Calculated properties

When TS1 of aqueous Zr-N scission by HCl in the surface-oxidised Zr nitride cluster model ZrF₃-NH₂ (3 further explicit waters, etchant at 1 mol/L, its parts already together, a path on which the metal first binds the new group; at this point: Zr-Cl forms) is calculated with ωB97M-V/SMD//B3LYP-D4, the Zr-N Wiberg bond order (bond to the leaving group) is 0.41, the intrinsic atomic orbital charge on the central Zr is 1.81 e, the intrinsic atomic orbital charge on the leaving N is -0.76 e and the Zr-Cl Wiberg bond order (forming bond) is 0.22.